DFT results

RbNaZn2As2 (P-3m1)
functional: PBEsol
m_h* (harmonic average over directions): 0.079 m_e
Voigt–Reuss–Hill shear modulus: 24.78 GPa
modulus of elasticity (Hill average): 60.48 GPa
C11: 114.5 GPa
C12: 35.05 GPa